When the reaction [C4H9S]* + CoCp2 → C5H5* + [C4H9S]Co(C5H5) (CoCp2 = bis(cyclopentadienyl)cobalt) at a full inhibitor layer of butanethiol (bound by BuSH → C4H9S* + ½ H2; 6.1 per nm²) on clean Co(0001) (1.47 nm² supercell) is calculated with optB88-vdW//r2SCAN+rVV10 (remark: not checked against measurements; a structure isn't fully relaxed; an inhibitor lifts off the surface, over an unknown barrier; from a constrained structure, not a true saddle; its electronic state is in doubt), the surface reaction barrier starting from the adsorbed state is 4.76 eV.
When the reaction MoCl5 → MoCl4(Cl)* + Cl* (in which the surface's Si-Cl bond parts, with what it took from the surface in brackets) on Si(100)-(2×1), with one Cl on each dimer atom (1.18 nm² cell) is calculated with rev-vdW-DF2//r2SCAN+rVV10 (remark: r2SCAN+rVV10 missed its lab check on barriers), the surface reaction barrier starting from the adsorbed state is 0.73 eV and the transition-state energy relative to the separated reactants is 0.38 eV.